1. CaGa2Sb2O7 [R32]: r²SCAN, harmonic softest optical mode frequency at the Γ point (r2SCAN, negative for an unstable mode) 40 cm⁻¹, highest Γ-point phonon frequency without LO-TO splitting (r2SCAN) 874 cm⁻¹, softest cell-doubling zone-boundary phonon in r2SCAN (imaginary frequencies given as negative) 27 cm⁻¹, maximum phonon frequency (r2SCAN) 895 cm⁻¹, average phonon frequency (r2SCAN) 336 cm⁻¹, upper-to-lower edge frequency ratio of the lowest phonon band gap (r2SCAN, 1 if no gap) 1.67
2. A15 Nb3Ga [Pm-3n]: r²SCAN, harmonic softest optical mode frequency at the Γ point (r2SCAN, negative for an unstable mode) -55 cm⁻¹, highest Γ-point phonon frequency without LO-TO splitting (r2SCAN) 200 cm⁻¹, softest cell-doubling zone-boundary phonon in r2SCAN (imaginary frequencies given as negative) 26 cm⁻¹, largest imaginary phonon frequency (r2SCAN, given as negative, 0 if none) -55 cm⁻¹, maximum phonon frequency (r2SCAN) 207 cm⁻¹
3. Fe2Ni5Ga [P4/mmm, No. 123]: r²SCAN, harmonic softest optical mode frequency at the Γ point (r2SCAN, negative for an unstable mode) 142 cm⁻¹, highest Γ-point phonon frequency without LO-TO splitting (r2SCAN) 300 cm⁻¹, softest cell-doubling zone-boundary phonon in r2SCAN (imaginary frequencies given as negative) 81 cm⁻¹, largest imaginary phonon frequency (r2SCAN, given as negative, 0 if none) 0 cm⁻¹, maximum phonon frequency (r2SCAN) 309 cm⁻¹, average phonon frequency (r2SCAN) 197 cm⁻¹
4. Li2Cd2O3 [R-3m, No. 166]: r²SCAN, harmonic softest optical mode frequency at the Γ point (r2SCAN, negative for an unstable mode) 94 cm⁻¹, highest Γ-point phonon frequency without LO-TO splitting (r2SCAN) 567 cm⁻¹, softest cell-doubling zone-boundary phonon in r2SCAN (imaginary frequencies given as negative) 53 cm⁻¹, largest imaginary phonon frequency (r2SCAN, given as negative, 0 if none) 0 cm⁻¹, maximum phonon frequency (r2SCAN) 667 cm⁻¹, average phonon frequency (r2SCAN) 311 cm⁻¹
5. PdAuIn2 [P-3m1]: r²SCAN, harmonic softest optical mode frequency at the Γ point (r2SCAN, negative for an unstable mode) 89 cm⁻¹, highest Γ-point phonon frequency without LO-TO splitting (r2SCAN) 191 cm⁻¹, softest cell-doubling zone-boundary phonon in r2SCAN (imaginary frequencies given as negative) 36 cm⁻¹, largest imaginary phonon frequency (r2SCAN, given as negative, 0 if none) 0 cm⁻¹, maximum phonon frequency (r2SCAN) 199 cm⁻¹, average phonon frequency (r2SCAN) 107 cm⁻¹
6. LaNi3Cu2 [P6/mmm, No. 191]: r²SCAN, harmonic softest optical mode frequency at the Γ point (r2SCAN, negative for an unstable mode) 51 cm⁻¹, highest Γ-point phonon frequency without LO-TO splitting (r2SCAN) 291 cm⁻¹, softest cell-doubling zone-boundary phonon in r2SCAN (imaginary frequencies given as negative) 37 cm⁻¹, largest imaginary phonon frequency (r2SCAN, given as negative, 0 if none) 0 cm⁻¹, maximum phonon frequency (r2SCAN) 292 cm⁻¹, average phonon frequency (r2SCAN) 162 cm⁻¹
7. Zn2VN3 [Cmc21]: r²SCAN, harmonic softest optical mode frequency at the Γ point (r2SCAN, negative for an unstable mode) 113 cm⁻¹, highest Γ-point phonon frequency without LO-TO splitting (r2SCAN) 835 cm⁻¹, softest cell-doubling zone-boundary phonon in r2SCAN (imaginary frequencies given as negative) 87 cm⁻¹, largest imaginary phonon frequency (r2SCAN, given as negative, 0 if none) 0 cm⁻¹, maximum phonon frequency (r2SCAN) 872 cm⁻¹, average phonon frequency (r2SCAN) 386 cm⁻¹
8. B2 LaAg: r²SCAN, harmonic softest optical mode frequency at the Γ point (r2SCAN, negative for an unstable mode) 96 cm⁻¹, highest Γ-point phonon frequency without LO-TO splitting (r2SCAN) 96 cm⁻¹, softest cell-doubling zone-boundary phonon in r2SCAN (imaginary frequencies given as negative) -15 cm⁻¹, largest imaginary phonon frequency (r2SCAN, given as negative, 0 if none) -15 cm⁻¹, maximum phonon frequency (r2SCAN) 104 cm⁻¹
9. Hf4BN2 [Cmcm, No. 63]: r²SCAN, harmonic softest optical mode frequency at the Γ point (r2SCAN, negative for an unstable mode) 37 cm⁻¹, highest Γ-point phonon frequency without LO-TO splitting (r2SCAN) 543 cm⁻¹, softest cell-doubling zone-boundary phonon in r2SCAN (imaginary frequencies given as negative) 35 cm⁻¹, largest imaginary phonon frequency (r2SCAN, given as negative, 0 if none) 0 cm⁻¹, maximum phonon frequency (r2SCAN) 615 cm⁻¹, average phonon frequency (r2SCAN) 289 cm⁻¹
10. Ag5Au2 [C2/c, No. 15]: r²SCAN, harmonic softest optical mode frequency at the Γ point (r2SCAN, negative for an unstable mode) 56 cm⁻¹, highest Γ-point phonon frequency without LO-TO splitting (r2SCAN) 159 cm⁻¹, softest cell-doubling zone-boundary phonon in r2SCAN (imaginary frequencies given as negative) 33 cm⁻¹, largest imaginary phonon frequency (r2SCAN, given as negative, 0 if none) 0 cm⁻¹, maximum phonon frequency (r2SCAN) 160 cm⁻¹, average phonon frequency (r2SCAN) 100 cm⁻¹
11. Ni2Sn [P63/mmc, No. 194]: r²SCAN, harmonic softest optical mode frequency at the Γ point (r2SCAN, negative for an unstable mode) 53 cm⁻¹, highest Γ-point phonon frequency without LO-TO splitting (r2SCAN) 259 cm⁻¹, softest cell-doubling zone-boundary phonon in r2SCAN (imaginary frequencies given as negative) 35 cm⁻¹, largest imaginary phonon frequency (r2SCAN, given as negative, 0 if none) 0 cm⁻¹, maximum phonon frequency (r2SCAN) 273 cm⁻¹, average phonon frequency (r2SCAN) 151 cm⁻¹
12. LaNi [Cmcm]: r²SCAN, harmonic softest optical mode frequency at the Γ point (r2SCAN, negative for an unstable mode) 68 cm⁻¹, highest Γ-point phonon frequency without LO-TO splitting (r2SCAN) 122 cm⁻¹, softest cell-doubling zone-boundary phonon in r2SCAN (imaginary frequencies given as negative) 33 cm⁻¹, largest imaginary phonon frequency (r2SCAN, given as negative, 0 if none) 0 cm⁻¹, maximum phonon frequency (r2SCAN) 150 cm⁻¹, average phonon frequency (r2SCAN) 88 cm⁻¹